{"compound": "amorphous ternary oxide containing indium and gallium in a mole ratio of 1 to 1", "system": "O atom (bonded to 4 In; 3.61 Å from the defect) at an O vacancy (charge 0; the missing O was bonded to 2 In and 1 Ga; nearest metals Ga at 1.7 Å, In at 1.9 Å, In at 2.0 Å, Ga at 3.7 Å and In at 3.7 Å)", "method": "r²SCAN", "remark": "such values missed their lab check; a learned potential made the glass; the structure isn't a minimum in HSE06", "C_Q (e²qQ/h) of ¹⁷O [MHz]": -3.26, "asymmetry parameter η of the electric field gradient tensor": 0.20}
{"compound": "IrH(PF₃)₄ adsorbate on IrSi(011) with Si termination, indexed with axes b < a < c", "method": "r²SCAN+rVV10//rev-vdW-DF2", "remark": "the same calculation in rev-vdW-DF2 missed its lab check on binding energies", "harmonic Gibbs free energy of adsorption at 10 Pa and 200 °C [eV]": 0.28, "harmonic Gibbs free energy of adsorption at 10 Pa and 300 °C [eV]": 0.58, "harmonic Gibbs free energy of adsorption at 10 Pa and 400 °C [eV]": 0.89}
{"compound": "pseudomorphic gold on palladium (111)", "method": "r²SCAN+rVV10", "ε∥ vs. own fcc (111) (+ tensile, − compressive) [%]": -5.1}
{"compound": "GeSi3", "space_group": "P-4m2", "system": "interstitial Al, an ordered alloy", "method": "DD-RSH-CAM", "remark": "a further charge may be stable; a lower state may be missing; this method missed its lab check", "maximum stable charge state [e]": 1, "minimum stable charge state [e]": 0.00}
{"compound": "one adsorbed tungsten atom on the (211) surface of W", "method": "PBEsol", "remark": "the same calculation in r2SCAN+rVV10 missed its lab check on barriers", "surface migration energy by the hopping mechanism, easiest direction [eV]": 0.831, "activation energy for surface diffusion by hopping, second-lowest-barrier direction [eV]": 3.234, "exchange diffusion barrier with a surface atom [eV]": 1.838}
{"compound": "a vacancy of Ge in free-standing monolayer GeSe (puckered)", "method": "r²SCAN+rVV10", "remark": "an unsure charge correction; such values missed their lab check", "transition level ε(0/2+) measured from the VBM [eV]": -0.49, "transition level ε(0/2+) measured down from the CBM [eV]": 2.10, "absolute (+2/0) transition level (vacuum level = 0) [eV]": -5.48, "transition level ε(2-/0) measured from the VBM [eV]": 0.95, "transition level ε(2-/0) measured down from the CBM [eV]": 0.66, "absolute (0/-2) transition level (vacuum level = 0) [eV]": -4.04}
{"compound": "OH-functionalized amorphous SiO₂ at 4.1 OH/nm²", "system": "etch step (*O)3SiF + COF2(g) → (*O)2SiF2 + *OCOF (COF2 breaking the Si-O back bond), at the Si that starts bonded to F at 1.58, O at 1.60, O at 1.61 and O at 1.63 Å, whose 1.63 Å bond breaks, 1.45 nm² cell", "method": "rev-vdW-DF2//r²SCAN+rVV10", "remark": "r2SCAN+rVV10 missed its lab check on barriers; one patch of a glass that a learned potential made; one site of one small amorphous model; the reference surface relaxed to a lower form; the surface is metastable, as it has a lower form", "activation energy from the adsorbed state [eV]": 1.76, "relative TS energy (separated reactants = 0) [eV]": 1.35, "backward barrier [eV]": 2.98, "overall energy barrier (largest rise from any state to a later one) [eV]": 1.76}
{"compound": "titanium monosilicide", "space_group": "Pnma", "system": "Ge at the Si position", "method": "RPBE + defect scattering theory", "remark": "not checked against measurements; only the initial slope, as a whole at.% may add far less", "direction-averaged residual resistivity per atomic percent in the dilute limit [μΩ cm per at.%]": 0.836}
{"compound": "charge-compensated Ba-doped tetragonal ZrO₂ (P42/nmc) with Ba on 6.25% of cation sites and vacancies on 3.12% of O sites", "system": "clamped to the polar phase's (111) plane at 0% biaxial strain, in its own lowest orientation, one quasi-random Zr30Ba2O62 cell", "method": "LDA", "remark": "not checked against measurements; the tetragonal cell is distorted, and is tetragonal only on average", "smallest pseudocubic lattice constant [Å]": 5.070, "middle pseudocubic lattice parameter [Å]": 5.097, "maximum pseudocubic lattice parameter [Å]": 5.136}
{"compound": "clean (0001) facet of Ru", "system": "reaction Ru(tmm)(CO)3 → C7H5O3Ru* + H* (by C-H scission; Ru(tmm)(CO)3 = tricarbonyl(trimethylenemethane)ruthenium) at a full inhibitor layer of thiophene (bound by thiophene → C4H4S*; 2.5 per nm²), 1.57 nm² cell", "method": "r²SCAN+rVV10", "transition-state C–H distance (reacting atoms) [Å]": 1.64, "transition-state H–Ru distance (reacting atoms) [Å]": 1.62, "transition-state C–Ru distance (reacting atoms) [Å]": 2.09}
{"compound": "PtSi", "space_group": "Pnma", "system": "off-center N on Si's site", "method": "PBEsol", "remark": "the crystal distorts easily, so it may depend on the cell; a host atom left its site as it relaxed; may depend on the cell's size", "point-defect relaxation volume from a 192-site supercell calculation [Å3]": 2.7, "shortest defect–Si distance [Å]": 1.73, "N defect-atom offset from the site center, Δr [Å]": 1.21, "net atomic charge of the N defect atom from Bader analysis [e]": -1.79}
{"compound": "one Ir atom on free-standing monolayer 1H-MoS2 with a 21.8° tilt boundary of pentagons and heptagons, with S-S bonds", "method": "rev-vdW-DF2 on r²SCAN+rVV10 geometries", "remark": "the same calculation in r2SCAN+rVV10 missed its lab check; the path didn't fully converge", "relative energy of the permeation transition state (reference: isolated atom) [eV]": -6.01, "saddle-point energy for permeation through the sheet, relative to an adatom on the pristine sheet [eV]": -2.56}
{"compound": "β-Si3N4", "space_group": "P63/m", "system": "As on N's site, on the N site with 3 Si neighbours at a mean 1.73 Å, net spin 1 μB at charge +1 and 0 μB at charge 0, in a metastable form at charge 0", "method": "HSE06", "remark": "one charge is never the lowest (negative U); such barriers missed their lab check, and real ones can be far lower", "height of the crossing point above the initial-state minimum in the configuration coordinate diagram, electron capture at q = +1 [eV]": 2.07, "Marcus barrier height for electron trapping at the defect with charge +1 [eV]": 2.25, "Eb,p (classical, CC diagram, q = 0 before capture) [eV]": 1.01, "Marcus barrier for hole capture in charge state 0 [eV]": 0.78}
{"compound": "the gas-phase reaction Hf(CH3O)(MeCp)2(CH3) + Si(NH2)4 → Hf(NHSi(NH2)3)(MeCp)2(CH3) + CH3OH", "system": "second reactant: a molecular model of an amino group; surface modeled: silicon nitride", "method": "PW6B95-D3(BJ)//ωB97X-D3(BJ)", "remark": "not checked against measurements", "singlet TS enthalpy relative to isolated reactants (T = 298 K) [kJ mol⁻¹]": 56.8}
{"compound": "pristine m-HfO₂(1̄11)", "system": "ordered monolayer of the thiol C6H5F9S (R-SH → RS* + H*, R = 1H,1H,2H,2H-perfluorohexyl, H* on a surface anion)", "method": "r²SCAN+rVV10 on rev-vdW-DF2 geometries", "remark": "not checked against measurements; a small difference, which magnifies errors; at one density or more, protons moved, so the layer isn't quite the equation's product", "differential reaction energy per molecule from 2.29 to 3.44 molecules/nm² (negative = favorable) [eV]": -1.3}
{"compound": "In-Ga-Zn oxide (amorphous, 2:2:1 metal atomic ratio)", "system": "O atom (neighbours Ga at 1.85 Å (which has 4 O), Ga at 1.96 Å (5 O), In at 2.09 Å (6 O)), defect-free, quenched sample 6", "method": "LAK ΔSCF on r²SCAN geometries", "remark": "not checked against measurements; a learned potential made the glass", "O 1s BE shift vs. mean O BE of the defect-free film [eV]": -0.06}